{"formula": "pyrrole adsorbed on hydroxylated monoclinic ZrO2(-111), with 4.5 bridging OH per nm²", "case": "intact molecule, surface coverage 0.75 nm^-2", "xc": "r²SCAN+rVV10", "shortest C(adsorbate)-Zr(surface) bond length [Å]": 2.88, "smallest H-acceptor separation among adsorbate-donated N-H···O hydrogen bonds [Å]": 1.85, "largest N-H bond length change upon adsorption [Å]": 0.022, "largest change in C-C bond length on adsorption [Å]": 0.010}